Calculated properties

- Al1 Ge1 O8 Sc3 in Cm: PBEsol bulk modulus 138 GPa
- Au1 Ga1 Mg2 Se4 in I-42m, at 8 GPa: HSE06 lattice constant a 5.787 Å, lattice constant c 10.86 Å, density 5.763 g/cm³, mean distance to the nearest neighbour 2.403 Å, shortest distance from Mg to its first shell of neighbours 2.466 Å, longest distance from Mg to its first shell of neighbours 2.466 Å
- As1 Ca2 Rb2 Sb1 in P4mm: TASK mean electron effective mass 0.85 m_e
- Al3 As1 P1 Sb1 in Cm, [010], [001] shear strain component = +2.25%: PET-OMat-S+D3(BJ) (machine-learned potential) energy relative to the unstrained cell 1.448 meV/atom, shear stress 0.861 GPa
- K2InScS4 in P-3m1: PET-MAD-S 1.6 (machine-learned potential) shear modulus (Hill average) 31.55 GPa, Young's modulus (Hill average) 78.41 GPa, elastic constant C11 99.19 GPa, elastic constant C12 34.43 GPa, elastic constant C13 24.54 GPa, elastic constant C33 92.79 GPa
- Ga5P4Sb in R3m: PBEsol shear modulus (Hill average) 43.30 GPa, Young's modulus (Hill average) 108.7 GPa, elastic constant C11 135.9 GPa, elastic constant C12 45.78 GPa, elastic constant C13 36.97 GPa, elastic constant C33 154.0 GPa
- Ca2 P2 Sr1 in P-3m1: TASK mean electron effective mass 0.84 m_e
- Hf1 S4 Sn1 in P3m1, +4.5% uniaxial deformation along [1-100]: rVV10 (remark: without LO-TO splitting) highest zone-center phonon frequency 323 cm-1
- Mo1 P4 in C2/m: HSE06 density of states within about 0.2 eV of the Fermi level 0.182 states/eV per atom
- Mg2SiO4 in P-3m1, +1.2% uniaxial strain along [11-20]: r2SCAN static dielectric constant 7.7; vs expt.: unstrained Mg2SiO4 (forsterite, Pnma): static permittivity = 6.2 (at 1 MHz)
- Cs1 F5 Sn2 in I4/mmm: HSE06+BSE refractive index at 589 nm with excitons 2.214
- Sc2InGaN4 in P2/m: HSE06 calculated smallest direct gap 3.052 eV